Calculated properties

Calculations on an unsupported 3-cation-layer ZrO2 (210) slab cleaved from the antipolar Pbca phase (indices in the a, b, c = 10.1, 5.3, 5.1 Å setting, adsorbate-free) with HSE06 on r2SCAN+rVV10 geometries (remark: not checked against measurements; it may have no barrier to the lower form; only metastable) yield an E_surf (mean of both faces) of 1.69 J m-2, an excess energy over the monoclinic bulk crystal (space group P21/c) of 1354.1 meV per cation and a magnitude of the vacuum-level step across the film of 0.27 eV.